DFT results

PBEsol gives Ag2As2CaLi2(10-11) (space group R-3m) (11.2 Å thin film) an ionization potential of 3.53 eV.